According to MACE-MPA-0 (machine-learned potential), monoclinic LuGa2AlO6 [Cm] has a lowest Γ-point phonon frequency excluding acoustic modes (imaginary reported as negative) of 71.56 cm^-1.

According to RPBE, cubic VFeIrGe [F-43m] (remark: not the ground state) has a mean density of states in a window of roughly ±0.2 eV centred on EF of 0.645 states/eV per atom, an average Fermi velocity of 2.054 10⁵ m/s, a spin polarisation in the vicinity of the Fermi level of 51.23 % and a largest atomic spin magnetic moment of 1.954 μB.